First-principles data

Task: estimate the r2SCAN+rVV10 result for the etch step (*Si)SiH2F + HCl(g) → *SiH + SiH2ClF(g) (HCl breaking the last Si-Si back bond) on Si(111), with one H on each top Si atom (1.15 nm² cell).
Answer: interatomic Si-Cl distance in the activated complex (bond made by the reaction) 2.58 Å, interatomic Si-H distance in the activated complex (bond made by the reaction) 1.80 Å, chlorine-hydrogen distance in the transition-state geometry, for the bond that breaks 1.73 Å, Si-Si distance at the transition state, a bond that the reaction breaks 2.62 Å and lower limit of the imaginary vibrational frequency at the transition state 702 cm^-1

Task: estimate the r2SCAN+rVV10 result for the etch step (*O)Si(CH3)3 + HCl(g) → *OH + SiCl(CH3)3(g) (HCl breaking the last Si-O back bond) on α-cristobalite SiO$_{2}$(101) with mixed OSiMe3/OH termination (2.4 and 2.4 nm⁻², respectively) (1.63 nm² cell).
Answer: interatomic Si-Cl distance in the activated complex (bond made by the reaction) 2.60 Å, interatomic O-H distance in the activated complex (bond made by the reaction) 1.04 Å, chlorine-hydrogen distance in the transition-state geometry, for the bond that breaks 1.78 Å, silicon-oxygen distance in the transition-state geometry, for the bond that breaks 2.01 Å and lower limit of the imaginary vibrational frequency at the transition state 144 cm^-1